Simulation summary

r2SCAN+rVV10 predicts that MoMnO$_4$ (C2/m) has a maximum local magnetic moment of 2.98 Bohr magnetons, a spontaneous magnetization of 0.00 T, a modulus of the electron spin polarization P(E$_F$) of 0.0 % and a min(E$_{non}$-FM) − E$_{FM}$ of -82 meV per magnetic atom.
DFT (r2SCAN) predicts that Fe$_2$Mn$_5$O$_4$S$_4$ (I-4m2) has a magnetic moment per atom of 0.33 μ_B/atom.
DD-r2SCANH predicts that MgSiF$_6$ (P312) has a calculated electronic band gap of 14.88 eV.
r2SCAN+U+rVV10 gives Mn$_2$O$_4$H$_3$ (C2/m) a calculated electronic band gap of 0.48 eV.
r2SCAN+U gives V$_2$Mg$_3$O$_5$ (R3m) a magnetic moment per atom of 0.00 μ_B/atom.
spin-polarised G0W0 from HSE06 (with PBE+U's spin-orbit coupling added) predicts that MnCdO$_2$ (C2/m) (start: HSE06) has a HSE06+G0W0 band gap with spin-orbit coupling of 1.76 eV, an exchange splitting of the conduction band minimum from G0W0 on top of HSE06 including spin-orbit coupling of 0.00 eV and a HSE06+G0W0+SOC energy of the lowest empty d level relative to the conduction band minimum of 4.68 eV.
r2SCAN+rVV10 with independent particles and HSE06's gap, at 589 nm gives CdPtB$_2$O$_6$ (R-3) (gap: HSE06, wavelength: 589, thickness: 500) a real part of the complex refractive index at 589 nm of 2.16 and a birefringence Δn at 589 nm of 0.225.
r2SCAN+rVV10 gives MnSbS2Br (C2/m) a maximum local magnetic moment of 4.38 Bohr magnetons, a spontaneous magnetization of 0.00 T and a min(E$_{non}$-FM) − E$_{FM}$ of -28 meV per magnetic atom.